* Si(110) surface with each topmost Si atom bonded to one H atom, etch step Br2(g) → Br (held as an anion, near the surface but with no covalent bond to it) + Br (on a further Si and its neighbour Si), with the surface's Si-Si parted (the first reaction of Br2 near the Si-Si chain bond of (*Si)(*SiH)2SiBr), 1.25 nm² cell: transition-state theory on HSE06-D3(BJ)//r2SCAN+rVV10 with a ωB97M-V cluster correction (remark: r2SCAN+rVV10 missed its lab check on barriers; a lower path may exist; another bond may react more easily) log10 of the rate of passage through the TS in s⁻¹ per free site from the gas-phase reactant at 1 Torr and 25 °C -15.6, log10 of the rate of passage through the TS in s⁻¹ per free site from the gas-phase reactant at 1 Torr and 250 °C -8.0, log10 of the rate of passage through the TS in s⁻¹ per free site from the gas-phase reactant at 1 Torr and 600 °C -3.8, log₁₀[k(25 °C)/s⁻¹] for reaction from the adsorbed complex -10.3, log₁₀[k(250 °C)/s⁻¹] for reaction from the adsorbed complex -0.6, log₁₀[k(600 °C)/s⁻¹] for reaction from the adsorbed complex 4.5
* surface reaction Si₂H₆* → SiH₃SiH₂* + H* on NiSi (111), Ni/Si-terminated, carrying 1.9 Cp per nm² beforehand, 1.54 nm² cell: harmonic transition-state theory on rev-vdW-DF2 (remark: this method missed its lab check on clean surfaces' barriers; getting through the layer probably has a higher barrier) log₁₀ of the forward rate constant k_f (s⁻¹) at 200 °C 10.3, log₁₀ of the forward rate constant k_f (s⁻¹) at 300 °C 10.5, log₁₀ of the forward rate constant k_f (s⁻¹) at 400 °C 10.5, 300 °C reverse rate constant per site at unit coverages, log10(k/s⁻¹) 0.5, log10 of the reactive sticking coefficient at 300 °C, neglecting site blocking by the layer -0.7
* amorphous InGaZnO₄ quenched at 270 K/ps, O atom (neighbours Ga at 1.87 Å (which has 4 O), Zn at 1.99 Å (5 O), Zn at 2.03 Å (4 O), In at 2.29 Å (5 O)), defect-free, quenched sample 8, rearranged to a lower form, 1 eV broadening, energy scale calibrated to ZnO's measured peak: r2SCAN with half a core hole (remark: not checked against measurements; a learned potential made the glass) oxygen K-edge photoabsorption cross section at peak 1 of 3 0.96 Mb, O K-edge XANES peak height (absolute cross section, 2nd of 3 peaks) 1.07 Mb, O K-edge XAS peak height (absolute cross section, 3rd of 3 peaks) 1.12 Mb
* monoclinic HfO2 in P21/c, C on O's site next to Y on Hf's site, charge +3, on the O site with 3 Hf at 2.04 to 2.14 Å, atom: Y with 6 O at 2.15 to 2.35 Å and 1 C at 2.70 Å, part of the defect: r²SCAN ground-state Bader charge of Y 2.22 e